Computed values

PBE gives Th6IrIn2 in I4/m an enthalpy of formation of -0.32 eV atom⁻¹.